With LDA, we obtain for a (11-20) slab of PbCdTe2 (R-3m, rhombohedral) (8.7 Å film) an ionization potential of 4.87 eV. With LDA (VWN), we obtain for a (111) slab of fcc Au (12.0 Å film) (remark: doubtful: it includes the strain energy of another functional's geometry) a surface energy of 1.24 J/m². As measured, Au (fcc, Fm-3m) has a mean surface energy of 1.4 J/m² (solid surface tension). With PET-OMat-S (machine-learned potential), we obtain for a sheet of YZrCl2 (R3m) (1 layer) (remark: doubtful: it includes the strain energy of another functional's geometry) a formation energy of -1.48 eV per atom. With PBE, we obtain for the (010) surface of TiRuO4 (Cmmm) (6.7 Å film) a work function of 5.76 eV.